We ran r²SCAN+rVV10 on NH2 on Si0.5Ge0.5(100) whose Si–Ge dimers carry OH on Si and H on Ge, alternating sides along the row (coverage 0.82 per nm², reacted: NH3 (with H from the surface, unbound)) (remark: not checked against measurements; one random arrangement of the alloy; other products may be lower) and found that its ΔE_ads, reactive, from the gas phase (exothermic < 0) is -2.32 eV. When the reaction HfCp(OMe)3 → C8H13HfO3* + H* (by C-H scission; HfCp(OMe)3 = (cyclopentadienyl)trimethoxohafnium) at a full inhibitor layer of acetic acid (bound by AcOH → C2H3O2* + ½ H2; 7.4 per nm²) on pristine W(110) (1.48 nm² cell, gas at 10 Pa) is calculated with transition-state theory on r²SCAN+rVV10 (remark: not checked against measurements; the inhibitors move aside, over an unknown barrier; with estimated vibrations), the Arrhenius activation energy for reaction from the adsorbed state (250 °C) is 2.61 eV, the log10 of the prefactor of the reaction from the adsorbed state in s⁻¹ at 250 °C is 7.1, the log10 of the forward rate constant from the adsorbed state (s⁻¹) at 250 °C is -18.0, the log10 of the back-reaction rate constant in s⁻¹ at 250 °C is 9.0 and the log10 of the reaction probability at 250 °C is -31.9. We ran HISS on O interstitial in amorphous InGaZnO4 (at a site where it rests at charge 0 as a peroxide ion, with O bonded to Ga at 1.91 Å, In at 2.13 Å, and O bonded to In at 2.19 Å, In at 2.33 Å) (remark: a learned potential made the glass; not checked against measurements, and a related check on crystals missed; a single hole may be bound too weakly; one site in one model; includes a lasting rearrangement of the glass) and found that its (-1/-2) level's depth below the conduction band minimum is 1.84 eV and its (-1/-2) level relative to the valence band maximum is 1.62 eV. When RuH(PF3)3* → RuH(PF3)2* + PF3* on Ru(0001) is calculated with RPBE//rev-vdW-DF2 (remark: this method puts whole depositions too far uphill; a bond is so stretched that an adsorbate may be little more than its pieces; a ligand is bound by another atom than usual), the reaction energy with each species adsorbed separately is -0.04 eV. We ran transition-state theory on HSE06-D3(BJ)//r²SCAN+rVV10 on the reaction [C5H13O2Si]* + Mo(cht)(CO)3 → [C5H13O2Si]Mo(cht)(CO)2* + CO (Mo(cht)(CO)3 = tricarbonyl(cycloheptatriene)molybdenum) at a full inhibitor layer of trimethoxy(propyl)silane (bound by Si(nPr)(OMe)3 + H* → SiC5H13O2* + CH4O; 2.8 per nm²) on amorphous SiO2 with 4.1 OH per nm² (1.45 nm² cell, gas at 10 Pa) (remark: not checked against measurements; an unconfirmed saddle; one patch of a glass that a learned potential made; the slab has a lower form; with estimated vibrations) and found that its log10 of the net rate per site in s⁻¹ at 150 °C, for this reaction in the absence of competing ones is -17.6, its log10 of the net rate per site in s⁻¹ at 250 °C, for this reaction in the absence of competing ones is -14.5 and its log10 of the net rate per site in s⁻¹ at 350 °C, for this reaction in the absence of competing ones is -12.4. When a Ga vacancy with added 2 H near the interface of amorphous SiO2 on amorphous InGaZnO4 (model 2) (2.4 Å into the amorphous InGaZnO4 from interface 1) is calculated with HSE06 (remark: one site in one model; the defect moves or rebonds away from this site; includes a wider rearrangement of the stack; not checked against measurements), the binding energy of 2 H relative to free atoms (positive = bound), in charge state 0 before and after is 7.98 eV, the binding energy of 2 H relative to free atoms (positive = bound), in charge state -1 before and after is 9.04 eV and the E_bind(2 H) referenced to free atoms, positive for binding, at E_F = E_C of a-InGaZnO4 is 7.63 eV. When interstitial Pt in diamond cubic Si (space group Fd-3m) (charge 0, atom: Si with 4 Si at 2.31 to 2.52 Å and 1 Pt at 2.40 Å, 2.4 Å from the defect) is calculated with HSE06 ΔSCF on r²SCAN geometries (remark: such values missed their lab check; one k-point can split like atoms by about 0.3 eV; the frozen core may make Si's shifts 10 to 20% too large), the Si 2p core-level shift relative to the perfect crystal is 0.09 eV. We ran ωB97M-V//PBE0-D3(BJ) on the gas-phase reaction Te(SiH3)2 → Te(SiH3) + SiH3 (remark: spin-orbit coupling is treated only roughly) and found that its BDE_298 is 261.9 kJ/mol, its Gibbs free energy change of the reaction at 298 K and 1 bar is 218 kJ/mol, its Gibbs free energy change of the reaction at 500 K and 1 bar is 185 kJ/mol and its Gibbs free energy change of the reaction at 700 K and 1 bar is 153 kJ/mol. We ran B3LYP-D4/C-PCM on the third transition state in the aqueous cleavage of the Si-H bond of Si(NH2)3-H (a cluster model of hydrogen-rich nitride or polysilazane) by OH⁻ (3 further explicit waters, etchant at 1 mol/L, associative path; at this point: H transfer) and found that its Si(central)–H(leaving) bond length is 3.388 Å and its imaginary frequency magnitude is 1256 cm-1. We ran TASK on oxygen vacancy (V_O) close to the interface between amorphous HfO2 and amorphous InGa3Zn2O8 (0.9 Å into the amorphous HfO2 from interface 2, at a site bonded to 2 Hf + 1 Zn) (remark: one site in one model; not converged with the cell's size; a lower structure may be missing; the same calculation in HSE06 missed its lab check) and found that its Hubbard U of the defect level, U_eff, with q = +1 as the middle charge state is -0.74 eV. When the elementary step Mo(cyclo[CCHCHCHCH])(CH2CHCH2)(CO)2(ads) → Mo(CH2CHCH2)(CO)2(ads) + cyclo[CCHCHCHCH](ads) on the Mo(321) surface is calculated with r²SCAN+rVV10//rev-vdW-DF2 (remark: this method puts whole depositions too far uphill), the reaction energy with each species adsorbed separately is -0.90 eV. When the gas-phase oxidative addition Ru(C2H5)Cp(CO) + SiH2Cl2 → RuH(SiHCl2)(C2H5)Cp(CO) is calculated with ωB97M-V//ωB97X-D3(BJ) (remark: this method missed its lab check on activation energies), the ΔH‡ (298 K, singlet path, vs. separated reactants) is 40.5 kJ/mol. When the transition state of the gas-phase ligand exchange GeH4 + AlCl3 → GeH3Cl + AlHCl2 (singlet path) is calculated with ωB97X-D3(BJ), the breaking germanium–hydrogen bond distance is 1.88 Å, the order of the breaking germanium-hydrogen bond from Mayer analysis is 0.37, the breaking aluminum–chlorine bond distance is 2.21 Å, the order of the breaking aluminum-chlorine bond from Mayer analysis is 0.79, the incipient Ge–Cl bond distance is 2.50 Å and the MBO of the forming Ge–Cl bond is 0.46. When an added Cl atom (bonded to 2 Si at 2.25 to 2.26 Å with an angle of 105°; 0.2 Å into the Si from the interface) at a regular Si-Si bond with added Cl (charge +1; 1.5 Å into the Si from the interface) in a stack of SiO2 on Si(001) (model 2) is calculated with HSE06 ΔSCF (remark: atoms' shifts narrowly missed their lab check; one small model of the interface; the named bond stays whole, and another breaks), the B.E. of the Cl 2p3/2 photoelectron line w.r.t. E_v of Si, after calibration to one measured line is 200.16 eV. When the gas-phase dissociative electron attachment e⁻ + Si(allyl)F3 → Si(allyl)F2 + F⁻ is calculated with B2GP-PLYP-D3(BJ)//ωB97X-D3(BJ) (remark: not checked against measurements), the 0 K thermochemical limit for the reaction is 3.44 eV. We ran r²SCAN+rVV10 on one He atom on free-standing graphene with a six-atom hole (one ring) whose 6 rim atoms each carry one H (at the transition state for passing through) and found that its vertical distance from the central plane of the sheet is 0.00 Å, its in-plane offset d_∥ relative to the defect center is 0.00 Å, its partial charge on He (Bader) is -0.02 e, its distance from the guest He to the nearest H atom in the sheet is 1.84 Å, its pore expansion (mean in-plane displacement of the nearest atoms away from the guest) is 0.02 Å and its greatest distance by which a membrane atom is displaced is 0.46 Å. When surface decomposition of Ta(CH3)* to Ta(CH2)* + H* on the Si termination of TaSi2(10-12) is calculated with harmonic transition-state theory on r²SCAN+rVV10//rev-vdW-DF2 (remark: the same calculation in rev-vdW-DF2 missed its lab check on barriers; the barrier may be too low, as DFT didn't follow the whole path), the log10 of the forward rate constant in s⁻¹ at 200 °C is 0.2, the log10 of the forward rate constant in s⁻¹ at 300 °C is 2.2, the log10 of the forward rate constant in s⁻¹ at 400 °C is 3.6 and the log10(k_rev/s⁻¹) at 300 °C, per site at unit coverages is 5.5. When randomly placed C atoms on Si sites in Co1 Si2 (space group Fm-3m) (2.9 per 100 lattice sites, or 4% of the Si sites) is calculated with r²SCAN on PBEsol geometries (remark: many defects may have changed form on relaxing), the rough proportion of the projected density of states (PDOS) at the Fermi energy due to cobalt is 79 %, the rough proportion of the projected density of states (PDOS) at the Fermi energy due to silicon is 20 % and the rough proportion of the projected density of states (PDOS) at the Fermi energy due to carbon is 1 %. We ran a mean-field microkinetic model on optB88-vdW//rev-vdW-DF2 (worse than guessing on published processes) on thermal ALD of CoAl on Al/Co-terminated CoAl(110) from Co(CH2CHCH2)(CO)3, then Al(C2H5)3 (doses: 10 Pa for 2 s then 100 Pa for 10 s, with 5 s purges) (remark: this model missed its lab check; growth from the precursor alone may be false; the model has no sink for the precursor's carbon, so any that stays limits growth; unlimited, CVD-like growth from an endless supply of gas, off the film's composition, with solid C favoured; the co-reactant alone keeps depositing its own metal) and found that its net number of Al atoms deposited per unit area per cycle at 400 °C is 14 atoms/nm² and its net number of Co atoms deposited per unit area per cycle at 400 °C is 2.4 atoms/nm². When the reaction Ir(CH2CHCHCH2)Cp(g) + 30/13 H2O(g) → Ir(s) + 10/13 CpH(g) + CH2CHCHCH2(g) + 15/13 CO2(g) + 5/2 H2(g) is calculated with RPBE//rev-vdW-DF2 (remark: this method missed its lab check, putting depositions too far uphill), the E_elec(products) − E_elec(reactants) is 0.18 eV, the reaction free energy at 200 °C with each gas at 1 bar is -1.66 eV, the reaction free energy at 300 °C with each gas at 1 bar is -1.94 eV and the reaction free energy at 400 °C with each gas at 1 bar is -2.23 eV. We ran r²SCAN on C at the Σ17 (410)[001] symmetric tilt grain boundary in fcc Cu (one solute atom per 0.79 nm²) (remark: only its sign was checked against measurements) and found that its ΔW_sep per solute atom (Rice-Wang), solute at the most stable site of either fracture surface, negative for embrittlement is -0.05 eV and its areal change in separation energy caused by the solute, for the most favorable site on either fracture surface is -0.01 J m-2. We ran r²SCAN on r²SCAN+rVV10 geometries on reacted AlMe (turned into CH4Al (with H from the slab, on O)) on hydroxylated α-Al2O3(0001), with 15.3 bridging OH per nm² (coverage 0.73 per nm²) (remark: other products may be lower) and found that its vacuum-level shift upon adsorption (vs. the adsorbate-free surface) is 0.61 eV. When anatase TiO2 with 1 Ca for Ti and 1 O vacancy in 8 formula units (lowest arrangement found, stress-free, space group Cm) is calculated with DD-PBE0 on r²SCAN+rVV10 geometries (remark: not checked against measurements; the anatase cell is probably only metastable), the calculated band gap E_g is 4.0 eV. When a substitutional vanadium impurity at the Hf site in m-HfO2 (net spin 2 μB at charge -1 and 3 μB at charge -2) is calculated with HISS (remark: the host also self-traps holes; such values missed their lab check), the vertical emission energy for radiative capture of a hole by the defect in charge state -2 is 3.93 eV and the vertical optical ionization energy, hole to the valence band, initial charge state -1 is 6.32 eV. We ran ωB97X-D3(BJ) on the gas-phase ligand exchange IrH(CO)4 + Al(CH3)3 → Ir(CH3)(CO)4 + AlH(CH3)2 and found that its entropy of the singlet transition state relative to the separated reactants at 298 K and 1 bar is -175.1 J/(mol K) and its ΔZPVE from the separated reactants to the singlet TS is 0.9 kJ/mol. We ran LAK on r²SCAN geometries on an O atom (neighbours Zn at 1.98 Å (which has 5 O), In at 2.06 Å (5 O), In at 2.18 Å (5 O); 3.78 Å from the defect) at an O vacancy holding one H (charge -1; as H on metal; the missing O was bonded to 3 In; nearest metals In at 1.5 Å, In at 2.2 Å, Ga at 2.5 Å, In at 2.7 Å and In at 3.5 Å) in amorphous 3:1:2 indium-gallium-zinc oxide (remark: such values missed their lab check; a learned potential made the glass; it may ionize in a larger cell; metals trap two of the electrons, and in HSE06 such forms are almost never as stable as charge +1; includes a lasting rearrangement of the glass) and found that its nuclear quadrupole coupling constant C_Q of ¹⁷O is 4.92 MHz and its electric-field-gradient (EFG) asymmetry η is 0.49. We ran scalar-relativistic r²SCAN on a single gas-phase pair of neutral Na and Au atoms (lowest electronic state found) and found that its highest occupied orbital eigenvalue ε_H at 1.2 Å is -3.23 eV, its highest occupied orbital eigenvalue ε_H at 1.3 Å is -3.42 eV, its highest occupied orbital eigenvalue ε_H at 1.4 Å is -3.73 eV, its highest occupied orbital eigenvalue ε_H at 1.5 Å is -4.10 eV, its highest occupied orbital eigenvalue ε_H at 1.6 Å is -4.46 eV and its highest occupied orbital eigenvalue ε_H at 1.8 Å is -4.96 eV. We ran rev-vdW-DF2 on Mo((CH3)3CNH)(NH2)* dissociation to Mo(NH2)* + (CH3)3CNH* on β-Mo2N(001) (Mo/N-terminated) (remark: this method missed its lab check; the program warned about an electronic state) and found that its E_TS − E_IS, with the adsorbed reactant as initial state is 1.05 eV. We ran B2GP-PLYP-D3(BJ)//ωB97X-D3(BJ) on W(CO)4(PH3) → W(CO)4 + PH3 (gas phase) (remark: not checked against measurements) and found that its ΔE_diss(0 K) is 1.79 eV. We ran r²SCAN on Mg/Ta co-substituted wurtzite AlN with cation-site fractions of 8.33% Mg and 4.17% Ta (stress-free, one quasi-random Al42Mg4Ta2N48 cell, uniform polarization reversal through the layered hexagonal structure) (remark: the same calculation in r2SCAN+rVV10 missed its lab check; real films switch at far lower fields) and found that its intrinsic E_c from the steepest slope of the path (forward) is 24.8 MV/cm and its homogeneous-switching coercive field from the path's steepest slope, backward is 25.3 MV/cm. We ran HSE06-D3(BJ)//r²SCAN+rVV10 on dichlorobis(cyclopentadienyl)hafnium adsorbed on hydroxylated monoclinic ZrO2(-111), with 4.5 bridging OH per nm² (1.33 nm² cell) (remark: not checked against measurements; includes a rearrangement of the surface) and found that its molecular adsorption energy (negative if bound) is -1.99 eV. We ran PBE0-D3(BJ)/SMD//B3LYP-D4 with 12 explicit outer waters on the complex formation step C2H3N3 + [In(H2O)6]³⁺ ⇌ [In(C2H3N3)(H2O)5]³⁺ + H2O in aqueous medium (ligand, in any protonation state: 1,2,4-triazole) (remark: the same calculation in ωB97M-V/SMD missed its lab check; the method's mean absolute error on like measurements is 2.2 log units; a structure keeps a stray imaginary mode) and found that its log10 of the association constant at 25 °C is 2.2.